At the MACE-MPA-0 (machine-learned potential) level, magnesium zinc selenide (Mg₅ZnSe₆) (space group No. 65) (remark: without LO-TO splitting) shows a top optical phonon of 208 cm-1.
According to r²SCAN, layered lithium niobite (at 3 GPa) has a change in volume of -1.813 %.